First-principles data

When Cu1 Te2 Y1 (space group Pnma, orthorhombic) is calculated with r2SCAN+SOC, the valence-band spin splitting is 0.00 meV, the valence-band spin-splitting strength αv is 0.00 eV Å, the spin-orbit-induced spin splitting in the conduction band is 0.00 meV and the conduction-band spin-splitting coefficient α is 0.00 eV Å.
When sodium calcium sulfate (Na2Ca(SO4)2) (space group C2/c, monoclinic) is calculated with r2SCAN+SOC, the valence-band spin splitting is 0.00 meV, the valence-band spin-splitting strength αv is 0.00 eV Å, the spin-orbit-induced spin splitting in the conduction band is 0.00 meV and the conduction-band spin-splitting coefficient α is 0.00 eV Å.
We ran r2SCAN+SOC on F18 In1 Sb3 (space group P-3c1, trigonal) and found that its valence-band spin splitting is 0.00 meV, its valence-band spin-splitting strength αv is 0.00 eV Å, its spin-orbit-induced spin splitting in the conduction band is 0.00 meV and its conduction-band spin-splitting coefficient α is 0.00 eV Å.
When Al5 La3 S12 (space group Ia-3d, cubic) is calculated with r2SCAN+SOC, the valence-band spin splitting is 0.00 meV, the valence-band spin-splitting strength αv is 0.00 eV Å, the spin-orbit-induced spin splitting in the conduction band is 0.00 meV and the conduction-band spin-splitting coefficient α is 0.00 eV Å.
We ran r2SCAN+SOC on I1 O6 Pb1 Rb1 (space group P6_322, hexagonal) and found that its valence-band spin splitting is 0.00 meV and its spin-orbit-induced spin splitting in the conduction band is 0.00 meV.
We ran r2SCAN+SOC on C2H2F5N3S (space group P21/c) and found that its valence-band spin splitting is 0.00 meV, its valence-band spin-splitting strength αv is 0.00 eV Å, its spin-orbit-induced spin splitting in the conduction band is 0.00 meV and its conduction-band spin-splitting coefficient α is 0.00 eV Å.
When La2 O1 S2 (space group P2_1/c, monoclinic) is calculated with r2SCAN+SOC, the valence-band spin splitting is 0.00 meV, the valence-band spin-splitting strength αv is 0.00 eV Å, the spin-orbit-induced spin splitting in the conduction band is 0.00 meV and the conduction-band spin-splitting coefficient α is 0.00 eV Å.
When I5 In4 Na1 (space group I4/m, tetragonal) is calculated with r2SCAN+SOC, the valence-band spin splitting is 0.00 meV, the valence-band spin-splitting strength αv is 0.00 eV Å, the spin-orbit-induced spin splitting in the conduction band is 0.00 meV and the conduction-band spin-splitting coefficient α is 0.00 eV Å.
When Cs1 I6 Li2 Sc1 (space group R-3, rhombohedral) is calculated with r2SCAN+SOC, the valence-band spin splitting is 0.00 meV, the valence-band spin-splitting strength αv is 0.00 eV Å, the spin-orbit-induced spin splitting in the conduction band is 0.00 meV and the conduction-band spin-splitting coefficient α is 0.00 eV Å.
We ran r2SCAN+SOC on At1 Cl4 Tl1 (space group Fddd, orthorhombic) and found that its valence-band spin splitting is 0.00 meV, its valence-band spin-splitting strength αv is 0.00 eV Å, its spin-orbit-induced spin splitting in the conduction band is 0.00 meV and its conduction-band spin-splitting coefficient α is 0.00 eV Å.
We ran r2SCAN+SOC on I3 Na1 O8 (space group P-4, tetragonal) and found that its valence-band spin splitting is 0.00 meV, its spin-orbit-induced spin splitting in the conduction band is 90 meV and its conduction-band spin-splitting coefficient α is 0.53 eV Å.
We ran r2SCAN+SOC on K6OBr4 (space group R-3c) and found that its valence-band spin splitting is 0.00 meV, its valence-band spin-splitting strength αv is 0.00 eV Å, its spin-orbit-induced spin splitting in the conduction band is 0.00 meV and its conduction-band spin-splitting coefficient α is 0.00 eV Å.
We ran r2SCAN+SOC on Sr3Si2B6O16 (space group P-1) and found that its valence-band spin splitting is 0.00 meV, its valence-band spin-splitting strength αv is 0.00 eV Å, its spin-orbit-induced spin splitting in the conduction band is 0.00 meV and its conduction-band spin-splitting coefficient α is 0.00 eV Å.
We ran r2SCAN+SOC on SVPO (Ag2VO2(PO4)) (space group C2/m, monoclinic) and found that its valence-band spin splitting is 0.00 meV, its valence-band spin-splitting strength αv is 0.00 eV Å, its spin-orbit-induced spin splitting in the conduction band is 0.00 meV and its conduction-band spin-splitting coefficient α is 0.00 eV Å.
When BaMgTe2O7 (space group Ama2) is calculated with r2SCAN+SOC, the valence-band spin splitting is 0.00 meV and the spin-orbit-induced spin splitting in the conduction band is 1 meV.
When Be2 Cl8 K1 Sc1 (space group R-3, rhombohedral) is calculated with r2SCAN+SOC, the valence-band spin splitting is 0.00 meV, the valence-band spin-splitting strength αv is 0.00 eV Å, the spin-orbit-induced spin splitting in the conduction band is 0.00 meV and the conduction-band spin-splitting coefficient α is 0.00 eV Å.
When I1 Li2 O6 Sc1 (space group R3, rhombohedral) is calculated with r2SCAN+SOC, the valence-band spin splitting is 2 meV and the spin-orbit-induced spin splitting in the conduction band is 0.00 meV.
We ran r2SCAN+SOC on O12 Rb2 Sr1 V4 (space group P4/nbm, tetragonal) and found that its valence-band spin splitting is 0.00 meV, its valence-band spin-splitting strength αv is 0.00 eV Å, its spin-orbit-induced spin splitting in the conduction band is 0.00 meV and its conduction-band spin-splitting coefficient α is 0.00 eV Å.
We ran r2SCAN+SOC on KLiMoO4·H2O (space group Pbca, orthorhombic) and found that its valence-band spin splitting is 0.00 meV, its valence-band spin-splitting strength αv is 0.00 eV Å, its spin-orbit-induced spin splitting in the conduction band is 0.00 meV and its conduction-band spin-splitting coefficient α is 0.00 eV Å.
We ran r2SCAN+SOC on MgCuH3 (space group Ama2) and found that its valence-band spin splitting is 0.00 meV and its spin-orbit-induced spin splitting in the conduction band is 0.00 meV.
When C20H20N2O6 (space group P-1, triclinic) is calculated with r2SCAN+SOC, the valence-band spin splitting is 0.00 meV, the valence-band spin-splitting strength αv is 0.00 eV Å, the spin-orbit-induced spin splitting in the conduction band is 0.00 meV and the conduction-band spin-splitting coefficient α is 0.00 eV Å.
We ran r2SCAN+SOC on CsTlPbF4 (space group I4mm) and found that its valence-band spin splitting is 9 meV, its valence-band spin-splitting strength αv is 0.31 eV Å, its spin-orbit-induced spin splitting in the conduction band is 120 meV and its conduction-band spin-splitting coefficient α is 0.94 eV Å.
When C16H12N4O2S (space group P-1, triclinic) is calculated with r2SCAN+SOC, the valence-band spin splitting is 0.00 meV, the valence-band spin-splitting strength αv is 0.00 eV Å, the spin-orbit-induced spin splitting in the conduction band is 0.00 meV and the conduction-band spin-splitting coefficient α is 0.00 eV Å.
When Al1 F6 Na1 Zn1 (space group P-31c, trigonal) is calculated with r2SCAN+SOC, the valence-band spin splitting is 0.00 meV, the valence-band spin-splitting strength αv is 0.00 eV Å, the spin-orbit-induced spin splitting in the conduction band is 0.00 meV and the conduction-band spin-splitting coefficient α is 0.00 eV Å.
When Cl6 Fr2 In1 La1 (space group Fm-3m, cubic) is calculated with r2SCAN+SOC, the valence-band spin splitting is 0.00 meV, the valence-band spin-splitting strength αv is 0.00 eV Å, the spin-orbit-induced spin splitting in the conduction band is 0.00 meV and the conduction-band spin-splitting coefficient α is 0.00 eV Å.
When Cl4 F1 Ga1 K2 (space group P4/mmm, tetragonal) is calculated with r2SCAN+SOC, the valence-band spin splitting is 0.00 meV, the valence-band spin-splitting strength αv is 0.00 eV Å, the spin-orbit-induced spin splitting in the conduction band is 0.00 meV and the conduction-band spin-splitting coefficient α is 0.00 eV Å.
We ran r2SCAN+SOC on C12H15NO5S (space group P21) and found that its valence-band spin splitting is 0.00 meV and its spin-orbit-induced spin splitting in the conduction band is 0.00 meV.
We ran r2SCAN+SOC on Cl8 Cs6 Ra1 (space group Fm-3m, cubic) and found that its valence-band spin splitting is 0.00 meV, its valence-band spin-splitting strength αv is 0.00 eV Å, its spin-orbit-induced spin splitting in the conduction band is 0.00 meV and its conduction-band spin-splitting coefficient α is 0.00 eV Å.
When KNaGa2Cl8 (space group R-3) is calculated with r2SCAN+SOC, the valence-band spin splitting is 0.00 meV, the valence-band spin-splitting strength αv is 0.00 eV Å, the spin-orbit-induced spin splitting in the conduction band is 0.00 meV and the conduction-band spin-splitting coefficient α is 0.00 eV Å.
We ran r2SCAN+SOC on Ga1 O6 Tl1 Zn3 (space group R3m, rhombohedral) and found that its valence-band spin splitting is 0.00 meV and its spin-orbit-induced spin splitting in the conduction band is 0.00 meV.
We ran r2SCAN+SOC on LiIn2S3Br (space group R-3m) and found that its valence-band spin splitting is 0.00 meV, its valence-band spin-splitting strength αv is 0.00 eV Å, its spin-orbit-induced spin splitting in the conduction band is 0.00 meV and its conduction-band spin-splitting coefficient α is 0.00 eV Å.
We ran r2SCAN+SOC on RbLiAg2Br4 (space group I222) and found that its valence-band spin splitting is 0.00 meV and its spin-orbit-induced spin splitting in the conduction band is 0.00 meV.